DFT results

| Formula | Symmetry | Functional | Remark | Result |
|---|---|---|---|---|
| orthorhombic zinc tin nitride | No. 33 | r²SCAN+rVV10, averaged at 300 K | - | mean hole mass 1.31 mₑ |
| lutetium oxyiodide (LuOI) | No. 59 | r²SCAN+D4 | - | lowest optical vibration at Γ 23 cm⁻¹; highest vibration at Γ, with the longitudinal shift 538 cm⁻¹ |
| TiGe2N4 | R-3 | r2SCAN meta-GGA | - | volume 12.9 Å³ per atom |
| CaMoN2 | P63/mmc | r2SCAN meta-GGA | without LO-TO splitting | highest zone-center phonon 776 cm⁻¹ |